tetragonal Hf2IrZn (P4/mmm); r²SCAN; number of 5d electrons per hafnium atom in filled states 3.2; centre of gravity of the occupied Hf 5d states with respect to the Fermi energy -2.91 eV; number of 5d electrons per iridium atom in filled states 8.0; centre of gravity of the occupied Ir 5d states with respect to the Fermi energy -3.59 eV; number of 3d electrons per zinc atom in filled states 9.9; centre of gravity of the occupied Zn 3d states with respect to the Fermi energy -7.68 eV
tetragonal Al2AuPdSr (P4/nmm); r²SCAN; number of 4d electrons per palladium atom in filled states 9.4; centre of gravity of the occupied Pd 4d states with respect to the Fermi energy -3.59 eV; number of 5d electrons per gold atom in filled states 9.6; centre of gravity of the occupied Au 5d states with respect to the Fermi energy -5.39 eV; number of 3p electrons per aluminum atom in filled states 2.4; centre of gravity of the occupied Al 3p states with respect to the Fermi energy -2.87 eV
monoclinic Au2O4Sc (C2/c); r²SCAN; number of 5d electrons per gold atom in filled states 9.0; gold 5d band centre (filled states only, valence band top at zero) -4.73 eV; number of 3d electrons per scandium atom in filled states 1.1; scandium 3d band centre (filled states only, valence band top at zero) -4.29 eV; number of 2p electrons per oxygen atom in filled states 4.9; oxygen 2p band centre (filled states only, valence band top at zero) -4.38 eV
Li4MnNb2WO12 (P1); r²SCAN+U; number of 3d electrons per manganese atom in filled states 4.8; manganese 3d band centre (filled states only, valence band top at zero) -3.59 eV; number of 4d electrons per niobium atom in filled states 2.5; niobium 4d band centre (filled states only, valence band top at zero) -3.66 eV; number of 5d electrons per tungsten atom in filled states 2.9; tungsten 5d band centre (filled states only, valence band top at zero) -4.69 eV
C8H7CuF3N4O4S (Cc); r²SCAN+rVV10; number of 3d electrons per copper atom in filled states 9.2; copper 3d band centre (filled states only, valence band top at zero) -1.84 eV; number of 2p electrons per carbon atom in filled states 2.5; carbon 2p band centre (filled states only, valence band top at zero) -6.04 eV; number of 2p electrons per oxygen atom in filled states 4.9; oxygen 2p band centre (filled states only, valence band top at zero) -3.68 eV
NbNiAs2 (Pnma); r²SCAN; number of 4p electrons per arsenic atom in filled states 3.5; centre of gravity of the occupied As 4p states with respect to the Fermi energy -4.33 eV
La2In3Al2 (C2/m); r²SCAN; number of 5d electrons per lanthanum atom in filled states 2.2; centre of gravity of the occupied La 5d states with respect to the Fermi energy -1.84 eV; number of 4f electrons per lanthanum atom in filled states 0.1; centre of gravity of the occupied La 4f states with respect to the Fermi energy -1.28 eV; number of 5s electrons per indium atom in filled states 1.1; centre of gravity of the occupied In 5s states with respect to the Fermi energy -5.66 eV
rhombohedral GaInIrSr (R3m); r²SCAN; number of 5d electrons per iridium atom in filled states 8.3; centre of gravity of the occupied Ir 5d states with respect to the Fermi energy -2.30 eV; number of 5s electrons per indium atom in filled states 1.3; centre of gravity of the occupied In 5s states with respect to the Fermi energy -5.45 eV; number of 5p electrons per indium atom in filled states 2.2; centre of gravity of the occupied In 5p states with respect to the Fermi energy -2.68 eV
hexagonal Rh2Sn3Ti3 (P-62m); r²SCAN; number of 3d electrons per titanium atom in filled states 2.9; centre of gravity of the occupied Ti 3d states with respect to the Fermi energy -2.03 eV; number of 4d electrons per rhodium atom in filled states 8.4; centre of gravity of the occupied Rh 4d states with respect to the Fermi energy -2.98 eV; number of 5s electrons per tin atom in filled states 1.4; centre of gravity of the occupied Sn 5s states with respect to the Fermi energy -8.05 eV
monoclinic CuRhTe4 (P2/m); r²SCAN+rVV10; number of 5p electrons per tellurium atom in filled states 4.2; centre of gravity of the occupied Te 5p states with respect to the Fermi energy -3.50 eV
trigonal AsBi2Hf4Sb (P-3m1); r²SCAN; number of 5d electrons per hafnium atom in filled states 3.1; centre of gravity of the occupied Hf 5d states with respect to the Fermi energy -2.81 eV; number of 6s electrons per bismuth atom in filled states 1.6; centre of gravity of the occupied Bi 6s states with respect to the Fermi energy -11.58 eV; number of 6p electrons per bismuth atom in filled states 3.6; centre of gravity of the occupied Bi 6p states with respect to the Fermi energy -3.20 eV
MgCr2Ge4O12 (C2); r²SCAN+U; number of 2p electrons per oxygen atom in filled states 5.1; oxygen 2p band centre (filled states only, valence band top at zero) -3.53 eV
tetragonal CGaMn2Ni (P4/mmm); r²SCAN; number of 4p electrons per gallium atom in filled states 2.6; centre of gravity of the occupied Ga 4p states with respect to the Fermi energy -3.46 eV; number of 2p electrons per carbon atom in filled states 3.6; centre of gravity of the occupied C 2p states with respect to the Fermi energy -5.09 eV
monoclinic Ge3Hf2N3Ti4 (C2/c); r²SCAN; number of 5d electrons per hafnium atom in filled states 2.8; centre of gravity of the occupied Hf 5d states with respect to the Fermi energy -3.65 eV; number of 3d electrons per titanium atom in filled states 2.8; centre of gravity of the occupied Ti 3d states with respect to the Fermi energy -2.80 eV; number of 4s electrons per germanium atom in filled states 1.4; centre of gravity of the occupied Ge 4s states with respect to the Fermi energy -9.20 eV
Hf2B3 (Cmcm); r²SCAN; number of 5d electrons per hafnium atom in filled states 3.0; centre of gravity of the occupied Hf 5d states with respect to the Fermi energy -2.94 eV; number of 2p electrons per boron atom in filled states 2.5; centre of gravity of the occupied B 2p states with respect to the Fermi energy -4.29 eV
tetragonal GaGe4La2Ni3 (P-4m2); r²SCAN; number of 5d electrons per lanthanum atom in filled states 2.3; centre of gravity of the occupied La 5d states with respect to the Fermi energy -2.88 eV; number of 4f electrons per lanthanum atom in filled states 0.2; centre of gravity of the occupied La 4f states with respect to the Fermi energy -1.84 eV; number of 3d electrons per nickel atom in filled states 8.9; centre of gravity of the occupied Ni 3d states with respect to the Fermi energy -1.97 eV